Computed values

Calculations on TlKO in C2/m (-1.2% [010] uniaxial strain) with WC yield a hole mass (harmonic mean over directions) of 1.497 m_e, an energy relative to the unstrained cell of 0.522 meV/atom and a uniaxial stress, positive in tension of -0.616 GPa.